Computed values

| Compound | Symmetry | Functional | Mean imaginary part of the interband dielectric function from 800 to 2500 nm |
|---|---|---|---|
| TiFeCoNi | Pmmm | r2SCAN meta-GGA | 24 |
| Au3Ag2 | P4/m | r2SCAN meta-GGA | 13 |
| Ir4Rh3 | I4/mmm | r2SCAN meta-GGA | 69 |
| Nb4Ir5In | P4/mmm | r2SCAN meta-GGA | 25 |
| Sc6Sb2As3Te | C2/m | r2SCAN meta-GGA | 8.4 |
| ordered TaGa0.5Al0.5 | Cmcm | r2SCAN meta-GGA | 39 |
| Ga5Zn2 | R-3m | r2SCAN meta-GGA | 73 |
| V2Fe2Au | P4/mbm | r2SCAN meta-GGA | 52 |